DFT results

crystal, functional, remark, "kex,down per path (T = 25 °C) [s⁻¹]", "kex,down per path (T = 100 °C) [s⁻¹]", "kex,down per path (T = 250 °C) [s⁻¹]", "kex,down per path (T = 400 °C) [s⁻¹]"
isolated Ti adatom at the A step of stepped Pd(111) (square microfacet), transition-state theory on RPBE with PBEsol's prefactor, "the same calculation in r2SCAN+rVV10 missed its lab check on barriers; the adatom is metastable, as it's lower once it enters or rearranges the surface; the program warned about an electronic state; the slab's magnetism may be an artefact; the prefactor is assumed, and may be tenfold off", 1.7e+09, 8e+09, 4.8e+10, 1.3e+11
a single Hf adatom at an A step (with a square microfacet) of Ti(0001), transition-state theory on PBEsol, "the same calculation in r2SCAN+rVV10 missed its lab check on barriers; the program warned about an electronic state; the prefactor is assumed, and may be tenfold off", 3800, 210000, 2.1e+07, 2.6e+08